We ran r2SCAN on CaNd5Mg3 in P63/mcm, no. 193 and found that its formation energy is 0.0 eV per atom.
We ran r2SCAN on Ba6Pt3Au in P21/m, no. 11 and found that its formation energy is -0.8 eV per atom.
When HoFe4Al8 in I4/mmm is calculated with r2SCAN, the formation energy is -0.4 eV per atom.
When Zr2TiN in Immm is calculated with PBEsol, the formation energy is -1.0 eV per atom.
We ran r2SCAN on Cu3SiSe4 in I-42m, no. 121 and found that its formation energy is -0.4 eV per atom.
When HfZrCN in R3m, no. 160 is calculated with r2SCAN+rVV10, the formation energy is -1.6 eV per atom.
We ran r2SCAN+rVV10 on Li2Pb2S3 in P-3m1, no. 164 and found that its formation energy is -0.9 eV per atom.
We ran r2SCANh on Ca16TiGe15N32 in I-4, no. 82 and found that its formation energy is -0.8 eV per atom.
We ran r2SCAN on OsAl2 in P6422 (no spin) and found that its formation energy is -0.6 eV per atom.
When Ag2HgGeSe4 in I-42m, no. 121 is calculated with r2SCAN, the formation energy is -0.2 eV per atom.
We ran r2SCAN on Sc2N in R-3m and found that its formation energy is -1.4 eV per atom.
We ran PBEsol on Th2Cu2In in Cmmm, no. 65 and found that its formation energy is -0.3 eV per atom.
When In5P3Te3 in Pc, no. 7 is calculated with r2SCAN+rVV10, the formation energy is -0.4 eV per atom.
When Ag2CdSnSe2S2 in C2, no. 5 is calculated with r2SCAN+rVV10, the formation energy is -0.4 eV per atom.
We ran PBEsol on YHfN2 in R-3m, no. 166 and found that its formation energy is -1.9 eV per atom.
We ran r2SCAN on Ag2HgSiSeS3 in Cm and found that its formation energy is -0.4 eV per atom.